DFT results

| compound | case | theory | remark | energy relative to the diamond cubic phase [meV/atom] |
|---|---|---|---|---|
| hexagonal-diamond Ge | relaxed from the hexagonal diamond structure | HSE | doubtful: it includes the strain energy of another functional's geometry | 15.56 |
| hexagonal diamond (C) | relaxed from the hexagonal diamond structure | r2SCAN+rVV10 | - | 27.63 |